Simulation summary

According to binary-encounter-Bethe (BEB) theory on G0W0 levels//ωB97X-D3(BJ), gaseous HfCl(OH)3 (name: chlorotrihydroxohafnium) (remark: not checked against measurements) has a maximum total electron-impact ionization cross section of 13.8 Å² and an electron energy at the peak of the ionisation cross section of 82 eV.